compound, symmetry, theory, remark, ΔE_mix vs. I4/mmm Sr2SnO4 and I4/mmm Ca2SnO4 [meV/atom]
Sr3CaSn2O8, Amm2, SevenNet-l3i5 (machine-learned potential), doubtful: the cell and its end members may not have kept one structure, 6.024